First-principles data

According to r²SCAN+rVV10, a surface Si atom (bonded to 2 O and C, and to O of the adsorbate; 0.4 Å below the adsorbate-free surface's top heavy atom) beside reacted Hf(OiPr)4 (split into C9H21HfO3 (on O) and C3H7O (on Si)) on CH3-terminated amorphous SiO2 (4.1 Si-CH3 nm⁻²) (coverage = 0.34/nm2) (remark: one small patch, and a learned potential made the glass; other products may be lower) has a length of the shortest silicon–oxygen bond of 1.62 Å, a length of the longest silicon–oxygen bond of 1.63 Å, an internuclear distance of the silicon-carbon bond of 1.84 Å and a length of the Si-O bond to the adsorbed species of 1.67 Å.